First-principles data

DFT-LDA run on Bi2GaInBa2 (space group Pm, #6) (remark: doubtful: it includes the strain energy of another functional's geometry) finished: energy of mixing from BaGaBi and BaInBi in the P3m1 structure = 4.171 meV/atom